Calculated properties

β-Si₃N₄, vanadium replacing Si, q = +1; r²SCAN; N Bader charge averaged over 4 atoms located 1.8 Å from the center of the defect: -1.88 e; Si Bader charge averaged over 3 atoms located 3.0 Å from the center of the defect: 3.08 e; N Bader charge (one atom, 3.0 Å from the defect center): -2.31 e; Si Bader charge averaged over 5 atoms located 3.1 Å from the center of the defect: 3.08 e; N Bader charge (one atom, 3.2 Å from the defect center): -2.31 e; N Bader charge (one atom, 3.4 Å from the defect center): -2.31 e
bare (1̄11) surface of monoclinic HfO₂, N atom (in C2H6N; bonded to 2 C, and to Hf of the surface) of the adsorbed product of the step HfCp(NMe2)3 → Hf(C5H5)(NMe2)2* + NMe2*, areal coverage of 0.76 per square nanometer; r²SCAN on r²SCAN+rVV10 geometries (remark: the product may have lower forms); Bader charge on N in the ground state: -1.29 e; q_Bader(N) with the core hole (hole charge included): -1.19 e; change in adsorbate Bader electron population from the ground state to the core-hole state (overestimates electron transfer): 0.28
Ir(111)-(2×2)-O (θ = 1/4, fcc sites), N atom (in C4H12NSi; bonded to 2 C and Si, and to Ir of the surface) of reacted SiMe3(NMe2) (split into C4H12NSi (on Ir and O) and CH3 (on O)), areal coverage of 0.98 per square nanometer; r²SCAN on r²SCAN+rVV10 geometries (remark: other products may be lower); Bader charge on N in the ground state: -1.39 e; q_Bader(N) with the core hole (hole charge included): -1.27 e; change in adsorbate Bader electron population from the ground state to the core-hole state (overestimates electron transfer): 0.42
amorphous SiO₂ surface at a coverage of 4.1 OH per nm², N atom (in C8H25N4Sn; bonded to 2 C and Sn; accepting an H bond from O) of reacted Sn(NMe2)4 (turned into C8H25N4Sn (with H from the slab, on O)), areal coverage of 0.69 per square nanometer; r²SCAN on r²SCAN+rVV10 geometries (remark: one small patch, and a learned potential made the glass; the surface is metastable, as it has a lower form; other products may be lower); Bader charge on N in the ground state: -1.27 e; q_Bader(N) with the core hole (hole charge included): -1.19 e; change in adsorbate Bader electron population from the ground state to the core-hole state (overestimates electron transfer): 0.16
AlN(0001) with three NH₂ and one NH₃ per four outermost Al atoms, one on each, surface N atom (bonded to 2 H and Al, and to B of the adsorbate; donating 2 H bonds to N; 0.1 Å above the adsorbate-free surface's top heavy atom) beside intact adsorbed BF3, areal coverage of 1.00 per square nanometer; r²SCAN on r²SCAN+rVV10 geometries (remark: the slab has an unscreened polarization field); Bader charge on N in the ground state: -1.74 e; q_Bader(N) with the core hole (hole charge included): -1.50 e
adsorbate-free Mo (110) facet, N atom (in C8H24N4Ta; bonded to 2 C and Ta) of the adsorbed product of the step Ta(NMe2)5 → Ta(NMe2)4* + NMe2*, areal coverage of 0.89 per square nanometer; r²SCAN on r²SCAN+rVV10 geometries (remark: the product may have lower forms); Bader charge on N in the ground state: -1.26 e
wurtzite GaN in P63mc, vacancy of Ga next to interstitial F, charge -2; r²SCAN; N Bader charge (one atom, 1.5 Å from the defect center): -0.83 e; N Bader charge averaged over 3 atoms located 2.6 Å from the center of the defect: -1.58 e; Ga Bader charge averaged over 2 atoms located 2.6 Å from the center of the defect: 1.62 e; Ga Bader charge (one atom, 2.7 Å from the defect center): 1.62 e; Ga Bader charge (one atom, 2.9 Å from the defect center): 1.62 e; N Bader charge (one atom, 3.2 Å from the defect center): -1.60 e
amorphous InGaZnO₄ surface at a coverage of 6.9 OH per nm², N atom (bonded to 2 H and N; accepting an H bond from O) of intact adsorbed N2H4, areal coverage of 0.86 per square nanometer; r²SCAN on r²SCAN+rVV10 geometries (remark: one small patch, and a learned potential made the glass; the surface is metastable, as it has a lower form); Bader charge on N in the ground state: -0.80 e; q_Bader(N) with the core hole (hole charge included): -0.92 e; change in adsorbate Bader electron population from the ground state to the core-hole state (overestimates electron transfer): 0.22
Si(100)-(2×1), with one OH and one H on each dimer, and every OH on the same side of the row, N atom (in C6H19N3Sn; bonded to H, 2 C and Sn; donating an H bond to O) of reacted Sn(NMe2)4 (split into C6H19N3Sn (with H from the slab, on Si) and C2H6N (on Si)), coverage 0.85 per nm²; r²SCAN on r²SCAN+rVV10 geometries (remark: other products may be lower); Bader charge on N in the ground state: -1.26 e; q_Bader(N) with the core hole (hole charge included): -1.22 e; change in adsorbate Bader electron population from the ground state to the core-hole state (overestimates electron transfer): 0.29
TiN(100) (clean surface), surface N atom (bonded to 2 Ti, and to N of the adsorbate; 1.1 Å above the adsorbate-free surface's top heavy atom) beside adsorbed atomic N, areal coverage of 0.86 per square nanometer; r²SCAN on r²SCAN+rVV10 geometries (remark: a bond of the surface opens); Bader charge on N in the ground state: -0.80 e; q_Bader(N) with the core hole (hole charge included): -0.85 e
adsorbate-free Ru (0001) facet, N atom (bonded to 2 C and Hf) of intact adsorbed Hf(NEtMe)4, areal coverage of 0.63 per square nanometer; r²SCAN on r²SCAN+rVV10 geometries; Bader charge on N in the ground state: -1.28 e
bare alpha-Al₂O₃ (0001), N atom (bonded to 3 Si, and to Al of the surface) of intact adsorbed trisilylamine, areal coverage of 0.73 per square nanometer; r²SCAN on r²SCAN+rVV10 geometries (remark: at best metastable, as a reacted form is lower); Bader charge on N in the ground state: -2.34 e; q_Bader(N) with the core hole (hole charge included): -1.76 e; change in adsorbate Bader electron population from the ground state to the core-hole state (overestimates electron transfer): 0.15
bare Cu(111), N atom (bonded to 2 C, and to Cu of the surface) of intact adsorbed imidazole, coverage 1.14 per nm²; r²SCAN on r²SCAN+rVV10 geometries; Bader charge on N in the ground state: -1.30 e
sinoite (Si₂N₂O), O_N–F_O center, q = 0; r²SCAN; N Bader charge (one atom, 3.2 Å from the defect center): -2.31 e; N Bader charge (one atom, 3.3 Å from the defect center): -2.29 e; O Bader charge (one atom, 3.4 Å from the defect center): -1.64 e; N Bader charge (one atom, 3.6 Å from the defect center): -2.30 e; Si Bader charge (one atom, 3.7 Å from the defect center): 3.15 e; N Bader charge (one atom, 4.0 Å from the defect center): -2.30 e
bare cubic TaN(100), distorted, N atom (bonded to 2 C and Hf, and to Ta of the surface; one of 3 alike) of intact adsorbed HfCp(NMe2)3, coverage 0.65 per nm²; r²SCAN on r²SCAN+rVV10 geometries (remark: the thin slab distorts; the surface is metastable, as it has a lower form; a bond of the surface opens); Bader charge on N in the ground state: -1.26 e; q_Bader(N) with the core hole (hole charge included): -1.20 e; change in adsorbate Bader electron population from the ground state to the core-hole state (overestimates electron transfer): 0.57; max–min spread in initial-state N 1s chemical shifts among like atoms: 0.36 eV
hydroxylated (1̄11) surface of monoclinic ZrO₂ with 4.5 bridging OH groups per nm², N atom (in C12H33HfN4; bonded to 2 C and Hf; one of 2 alike) of reacted Hf(NEtMe)4 (turned into C12H33HfN4 (with H from the slab, on O and Zr)), areal coverage of 0.75 per square nanometer; r²SCAN on r²SCAN+rVV10 geometries (remark: other products may be lower); Bader charge on N in the ground state: -1.26 e; q_Bader(N) with the core hole (hole charge included): -1.19 e; change in adsorbate Bader electron population from the ground state to the core-hole state (overestimates electron transfer): 0.17